| Compound | Symmetry | System | Method | Remark | Result |
|---|---|---|---|---|---|
| BP | - | 2D sheet | MS2 | - | E_vac − E_VBM 5.20 eV |
| B2 CdCa | - | (110) surface, film thickness 16.0 Å | RPBE | - | workfunction 2.13 eV |
| CdI2-type FeI₂ | - | 2D sheet, 3L | r2SCAN meta-GGA | not the ground state | DOS within ~0.2 eV of EF 0.891 states/eV per atom; degree of spin polarisation around EF -100 %; maximum local spin moment 3.505 Bohr magnetons |
| ordered Sn₀.₅Ge₀.₅Se₀.₅Te₀.₅ | #160 | (11-20) surface, film thickness 4.2 Å | PET-MAD-S 1.6 (machine-learned potential) | - | E_surf 0.21 J/m^2 |